## BaTiO3 (perovskite, 8 f.u. cell, 3 Y in place of Ba, 3 Al in place of Ti), one quasi-random cell, stress-free, space group P1
GGA-PBEsol results
remark: not checked against measurements
highest long-wavelength optical phonon frequency (40-atom cell, no longitudinal-transverse splitting): 802 cm^-1